Simulation summary

WMo in Cmmm, +1.6% uniaxial strain along [001], other dimensions held by EAM (force field) → energy relative to the unstrained cell 6.016 meV/atom, uniaxial stress, positive in tension 7.482 GPa
spinel cadmium aluminum oxide, uniaxially strained by -1.6% along [001] by MACE-MPA-0 (machine-learned potential) → energy relative to the unstrained cell 0.727 meV/atom, uniaxial stress, positive in tension -1.326 GPa